Calculated properties

rhombohedral Al3B2P5 (space group R3m) by vdW-DF2 => electron effective mass m* 0.37 m0
tetragonal VFePt2 (space group P4/mmm) by PET-OMat-S (machine-learned potential) => frequency of the lowest Γ-point optical mode (negative values denote imaginary frequencies) 83.56 cm-1
SrAgZn (space group P4/nmm), on the lattice of SrPtZn by optB88-vdW => density of electronic states g(E) within roughly 0.2 eV on either side of the Fermi level 0.559 states/eV per atom
tetragonal Mg2La2Pd (space group I4/mmm), ε_biax = +3% in the (001) plane by PBEsol+DMFT => long-time d-shell moment in the paramagnet (maximum over sites) 0.016 Bohr magnetons, instantaneous d-shell moment (maximum over sites) 0.748 Bohr magnetons, quasiparticle mass enhancement 1.003
Ag6N2O6SeS (space group R3) by r2SCAN+rVV10 (remark: doubtful) => hole conductivity effective mass (directional harmonic mean) 2.619 m0
hexagonal MgLuZn (space group P-62m) by HSE06 => frequency of the lowest Γ-point optical mode (negative values denote imaginary frequencies) 69.98 cm-1
tetragonal Zr5TaAu2 (space group P-4m2) by rev-vdW-DF2 (remark: doubtful: it includes the strain energy of another functional's geometry) => ΔHf -0.3 eV/atom
tetragonal ZrAl2Ga (space group P4/mmm) by r2SCAN => ρ0λ within the basal plane 9.600 10⁻¹⁶ Ω m², out-of-plane (c-axis) ρλ product 9.226 10⁻¹⁶ Ω m²